{"formula": "RbFe(CO3)(SeO3)", "sg": "R3", "xc": "r²SCAN+U+rVV10", "FM stabilisation energy against the most favourable competing order [meV per magnetic atom]": -22}
{"formula": "Mn2Pd", "sg": "Immm", "xc": "DFT-r2SCAN", "FM stabilisation energy against the most favourable competing order [meV per magnetic atom]": -284}
{"formula": "Sr16Co7PtMo8O48", "sg": "P-1", "xc": "r²SCAN+U", "remark": "the magnetic order is undecided", "FM stabilisation energy against the most favourable competing order [meV per magnetic atom]": -8}
{"formula": "post-spinel NaCrTiO4", "xc": "DFT-r2SCAN", "FM stabilisation energy against the most favourable competing order [meV per magnetic atom]": -8}
{"formula": "AgNb2O6", "sg": "Pbcn", "xc": "DFT-r2SCAN", "FM stabilisation energy against the most favourable competing order [meV per magnetic atom]": -8}
{"formula": "BaCaZn", "sg": "P4/nmm", "xc": "DFT-r2SCAN", "remark": "the magnetic order is undecided", "FM stabilisation energy against the most favourable competing order [meV per magnetic atom]": 2}
{"formula": "CoP (cobalt monophosphide)", "sg": "P21/c", "xc": "DFT-r2SCAN", "remark": "the magnetic order is undecided", "FM stabilisation energy against the most favourable competing order [meV per magnetic atom]": 0.0}
{"formula": "Rb2NaGdH6", "sg": "Fm-3m", "xc": "DFT-r2SCAN", "remark": "the magnetic order is undecided", "FM stabilisation energy against the most favourable competing order [meV per magnetic atom]": 0.0}
{"formula": "Cu2ReO5", "sg": "P-1", "xc": "DFT-r2SCAN", "remark": "the magnetic order is undecided", "FM stabilisation energy against the most favourable competing order [meV per magnetic atom]": 1}
{"formula": "PbGd8O13", "sg": "P21/m", "xc": "DFT-r2SCAN", "remark": "the magnetic order is undecided", "FM stabilisation energy against the most favourable competing order [meV per magnetic atom]": -4}
{"formula": "CrTaMo2O10", "sg": "P21/m", "xc": "r²SCAN+U", "FM stabilisation energy against the most favourable competing order [meV per magnetic atom]": -2}
{"formula": "Cr7IrTa8O32", "sg": "P1", "xc": "r²SCAN+U", "remark": "the magnetic order is undecided", "FM stabilisation energy against the most favourable competing order [meV per magnetic atom]": -5}
{"formula": "monoclinic CuO", "sg": "C2/c", "xc": "r²SCAN+U+rVV10", "FM stabilisation energy against the most favourable competing order [meV per magnetic atom]": -41.7}
{"formula": "SnV2Br6", "sg": "P-1", "xc": "r²SCAN+rVV10", "FM stabilisation energy against the most favourable competing order [meV per magnetic atom]": -105}
{"formula": "BaAg23CdNi7F48", "sg": "P-1", "xc": "r²SCAN+U", "FM stabilisation energy against the most favourable competing order [meV per magnetic atom]": -53}
{"formula": "CuV2O6", "sg": "P-1", "xc": "r²SCAN+U+rVV10", "FM stabilisation energy against the most favourable competing order [meV per magnetic atom]": -6.8}
{"formula": "Mg5Cr7O16", "sg": "C2221", "xc": "DFT-r2SCAN", "remark": "the magnetic order is undecided", "FM stabilisation energy against the most favourable competing order [meV per magnetic atom]": -16}
{"formula": "ZnFe7O12", "sg": "P-1", "xc": "r²SCAN+U", "FM stabilisation energy against the most favourable competing order [meV per magnetic atom]": -199}
{"formula": "Gd7Cu16ZnO32", "sg": "P1", "xc": "r²SCAN+U", "remark": "the magnetic order is undecided", "FM stabilisation energy against the most favourable competing order [meV per magnetic atom]": -4}
{"formula": "GaAl4Cr2V5O18", "sg": "P-1", "xc": "r²SCANh", "remark": "the magnetic order is undecided", "FM stabilisation energy against the most favourable competing order [meV per magnetic atom]": -35}
{"formula": "NiRhO3", "sg": "R3c", "xc": "DFT-r2SCAN", "FM stabilisation energy against the most favourable competing order [meV per magnetic atom]": 51}
{"formula": "Co2Zn", "sg": "P21/m", "xc": "DFT-r2SCAN", "FM stabilisation energy against the most favourable competing order [meV per magnetic atom]": 51}
{"formula": "Ba(O2)2 (barium superoxide)", "sg": "R-3m", "xc": "r²SCAN+rVV10", "FM stabilisation energy against the most favourable competing order [meV per magnetic atom]": 6}
{"formula": "La9O9(O3)(O2)4", "sg": "Cm", "xc": "DFT-r2SCAN", "remark": "the magnetic order is undecided", "FM stabilisation energy against the most favourable competing order [meV per magnetic atom]": -1}